alpha-Ta, (001) face, 4.9 Å thick film | r²SCAN | density of states within about 0.2 eV of the Fermi level 0.709 states/eV per atom
CdSnO3, (0001)-oriented slab, ~15 Å thick, indexed on the ordered crystal's axes | LDA | electron affinity 5.11 eV